| Crystal | Symmetry | Functional | Volume [Å3/atom] |
|---|---|---|---|
| W2PtPd3 | Pmm2 | PET-OMAD-S (machine-learned potential) | 15 |